orthorhombic Ga2Sr2O5 (space group Pbca)
functional: DFT-r2SCAN
enthalpy of formation: -2.6 eV/atom

Ba2Sn0.5Zr0.5O4 (space group I4/mmm), substitutionally disordered alloy
functional: DFT-r2SCAN
enthalpy of formation: -3.0 eV/atom

Zr0.625Mn0.375O2 (space group P21/c), random alloy
functional: DFT-r2SCAN
enthalpy of formation: -3.0 eV/atom

monoclinic IrNiSr6 (space group C2/m)
functional: r2SCAN+rVV10
enthalpy of formation: 0.0 eV/atom

tetragonal GaInCu2S4 (space group I-4)
functional: DFT-r2SCAN
enthalpy of formation: -0.7 eV/atom

Y2ZrS5 (space group Pnma)
functional: DFT-r2SCAN
enthalpy of formation: -2.2 eV/atom

Ti0.25Re0.75 (space group P6_3/mmc), substitutionally disordered alloy
functional: DFT-r2SCAN
remark: The cell didn't keep the structure that is given, since the atoms of one kind of site moved 0.42 Å together, its atoms lie 0.39 Å (rms) from their sites and it was strained by 11%, so its values are those of a distorted form
enthalpy of formation: -0.2 eV/atom

Hf0.619Cr0.381Se2 (space group P-3m1), substitutionally disordered alloy
functional: r2SCAN+rVV10
enthalpy of formation: -1.2 eV/atom

In0.25Sc0.75TaO4 (space group P2/c), substitutionally disordered alloy
functional: DFT-r2SCAN
enthalpy of formation: -3.3 eV/atom

Co2Fe0.5Zr0.5Al (space group Fm-3m), substitutionally disordered alloy
functional: DFT-r2SCAN
enthalpy of formation: -0.4 eV/atom

orthorhombic SnAg2TeS2 (space group Imm2)
functional: r2SCAN+rVV10
enthalpy of formation: -0.2 eV/atom

monoclinic AuRhBa4 (space group C2/c)
functional: r2SCAN+rVV10
enthalpy of formation: -0.4 eV/atom

hexagonal chromium titanium aluminium carbide (space group P6_3/mmc)
functional: DFT-r2SCAN
enthalpy of formation: -0.4 eV/atom

rhombohedral ordered Sn0.25Ge0.75Te (space group R3m)
functional: r2SCAN+rVV10
enthalpy of formation: -0.1 eV/atom

hexagonal Zr4SiC3 (space group P6_3/mmc)
functional: DFT-r2SCAN
enthalpy of formation: -0.9 eV/atom

Sc0.125Y0.875AlO3 (space group Pnma), substitutionally disordered alloy
functional: DFT-r2SCAN
enthalpy of formation: -3.6 eV/atom